First-principles data

DFT (r2SCAN) gives near-interfacial V_O in a stack of nitrided SiO2 on the polar basal planes of 4H-SiC (nitrided SiO2/4H-SiC(0001) interface 1 (Si face), 3.9 Å into the a-SiO2, site coordinated by 2 Si) (remark: one site in one model; one charge is only metastable; not converged with the cell's size; the same calculation in HSE06 missed its lab check) a transition level above valence band of 4H-SiC (+2/0) of -0.03 eV.